{"compound": "TaO (tantalum monoxide)", "space_group": "Pm-3m", "method": "r2SCAN", "density [g/cm^3]": 13.17, "formation energy ΔE_cp relative to the most competing phases [meV per atom]": 23, "cohesive energy (E_coh) [eV/atom]": 7.56, "DOS at the Fermi level [per eV per atom]": 0.27}
{"compound": "Nb2Al", "space_group": "P42/mnm", "method": "r2SCAN+rVV10", "density [g/cm^3]": 6.94, "formation energy ΔE_cp relative to the most competing phases [meV per atom]": -59, "cohesive energy (E_coh) [eV/atom]": 6.11, "DOS at the Fermi level [per eV per atom]": 0.61, "experiment": "density 6.87 g/cm³"}
{"compound": "Pd4PbAs3", "space_group": "Imm2", "method": "r2SCAN", "density [g/cm^3]": 9.68, "formation energy ΔE_cp relative to the most competing phases [meV per atom]": 18, "cohesive energy (E_coh) [eV/atom]": 3.82, "DOS at the Fermi level [per eV per atom]": 0.39}
{"compound": "double perovskite Ca2ScTaO6", "method": "r2SCAN", "density [g/cm^3]": 5.48, "formation energy ΔE_cp relative to the most competing phases [meV per atom]": -31, "cohesive energy (E_coh) [eV/atom]": 6.82}